Compound	Space group	System	Functional	Remark	Result
Zn2Sb2O7	C2/m	-	r2SCAN	-	lowest optical phonon at the zone centre (negative if imaginary) 57.73 cm⁻¹; mean electronic relative permittivity 3.594; long-wavelength refractive index (mean over directions) 1.896
orthorhombic YInO3	-	(010)-plane biaxial strain: -0.8%	PBEsol	-	lowest optical phonon at the zone centre (negative if imaginary) 52.74 cm⁻¹; mean electronic relative permittivity 4.643; long-wavelength refractive index (mean over directions) 2.155
wurtzite BeS	P63mc, #186	(11-20)-plane biaxial strain: +1.5%	SevenNet-l3i5+D3(BJ) (machine-learned potential)	-	lowest optical phonon at the zone centre (negative if imaginary) 147.6 cm⁻¹
monoclinic InTaO4	-	uniaxial [010] strain of +1%, laterally clamped	r2SCAN	-	lowest optical phonon at the zone centre (negative if imaginary) 106.5 cm⁻¹; mean electronic relative permittivity 4.501; long-wavelength refractive index (mean over directions) 2.122
Cd2MnS3	P63mc	+3% biaxial strain in the (11-20) plane, other dimensions held	PET-OMat-S (machine-learned potential)	not the ground state	lowest optical phonon at the zone centre (negative if imaginary) 26.77 cm⁻¹
Cu2 Pd2 Zn1	I4/mmm, #139	-	r2SCAN	-	lowest optical phonon at the zone centre (negative if imaginary) 108.1 cm⁻¹
Al4 Ga1 N5	I4/m, #87	at p = 8 GPa	r2SCAN	-	lowest optical phonon at the zone centre (negative if imaginary) 265.2 cm⁻¹; mean lattice thermal conductivity at 300 K 39.81 W/(m K); lattice thermal conductivity across the c axis at 300 K 40.02 W/(m K); lattice thermal conductivity along the c axis at 300 K 39.40 W/(m K); mean lattice thermal conductivity at 300 K with a single isotope of each element 40.19 W/(m K)
Ga3 Pd2	P-3m1, #164	-	HISS	-	lowest optical phonon at the zone centre (negative if imaginary) 97.36 cm⁻¹